Calculated properties

formula & space group & case & method & result \\
\hline
TaSnPt2Te8 & P2/m, no. 10 & under biaxial strain of -0.75% in the (001) plane & vdW-DF-cx & density of states within about 0.4 eV of the Fermi energy 0.566 states/eV per atom \\
YLuO3 & P3m1, no. 156 & under biaxial strain of -2% in the (11-20) plane & DFT-PBE & lattice strain perpendicular to the (11-20) planes 1.999 % \\